{"formula": "Zn₄ScY₃", "sg": "R3̄m", "xc": "r2SCAN meta-GGA", "states at the Fermi level per eV per atom of its element (Y 4d)": 1.33, "states at the Fermi level per eV per atom of its element (Sc 3d)": 1.53, "states at the Fermi level per eV per atom of its element (Zn 3d)": 0.022}
{"formula": "AlPdZr", "sg": "P6̄2m", "xc": "r2SCAN meta-GGA", "states at the Fermi level per eV per atom of its element (Zr 4d)": 0.52, "states at the Fermi level per eV per atom of its element (Pd 4d)": 0.12, "states at the Fermi level per eV per atom of its element (Al 3p)": 0.13}